Calculated properties

According to optB86b-vdW, a (100)-oriented surface of BPSe4 [I-4] (film thickness 11.2 Å) has an E_vac − E_CBM of 4.2 eV.